* Sn2Cd2BaNa2 (R-3m, #166): r2SCAN density of states at the Fermi energy 0.12 per eV per atom
* In6Pt10Pd (C2/m, #12): r2SCAN density of states at the Fermi energy 0.31 per eV per atom
* SrZnGaAl2 (I4mm): r2SCAN density of states at the Fermi energy 0.23 per eV per atom
* Ga2Fe2Y2C (C2/m, #12): r2SCAN density of states at the Fermi energy 0.56 per eV per atom
* In5Co2Sc4 (P2/m, #10): r2SCAN density of states at the Fermi energy 0.42 per eV per atom
* RuCuO3 (Im-3, #204): r2SCAN+U density of states at the Fermi energy 0.26 per eV per atom
* Al4TiSc3 (P4/mmm, #123): r2SCAN density of states at the Fermi energy 0.34 per eV per atom
* LaYCo4P4 (P4/mmm): r2SCAN density of states at the Fermi energy 0.44 per eV per atom
* AlIrCoZr (F-43m, #216): r2SCAN density of states at the Fermi energy 0.29 per eV per atom
* Ga4Cu8Y (I4/mmm, #139): r2SCAN density of states at the Fermi energy 0.30 per eV per atom
* In2Ag4La3 (C2/m, #12): r2SCAN density of states at the Fermi energy 0.76 per eV per atom
* CoCaGe3 (Cmmm, #65): r2SCAN density of states at the Fermi energy 0.48 per eV per atom
* Ti3Mo (Fm-3m): r2SCAN density of states at the Fermi energy 1.28 per eV per atom
* BiCa2Sb (R3m, #160): r2SCAN+rVV10 density of states at the Fermi energy 0.090 per eV per atom
* In3RhMg (Cmcm, #63): r2SCAN density of states at the Fermi energy 0.37 per eV per atom
* Y4SiCBi (Cmcm, #63): r2SCAN density of states at the Fermi energy 0.55 per eV per atom
* ordered Sr0.5Ca0.5Pd5 (Pmmm, #47): r2SCAN density of states at the Fermi energy 0.88 per eV per atom
* Ho5PdBi2 (Pnma): r2SCAN+rVV10 density of states at the Fermi energy 0.54 per eV per atom
* CoMn4V3 (P4/mmm, #123): r2SCAN density of states at the Fermi energy 0.51 per eV per atom
* Co3Ni2Ir4 (C2/m): r2SCAN density of states at the Fermi energy 0.95 per eV per atom
* Zn5Pt2Rh (I4/mmm, #139): r2SCAN density of states at the Fermi energy 0.24 per eV per atom
* EuLaH5 (I4_1md, #109): r2SCAN density of states at the Fermi energy 0.38 per eV per atom
* SnNb3B2 (P6_3/mmc, #194): r2SCAN density of states at the Fermi energy 0.29 per eV per atom
* Pt9Mn2Hf (P4/mmm, #123): r2SCAN density of states at the Fermi energy 0.73 per eV per atom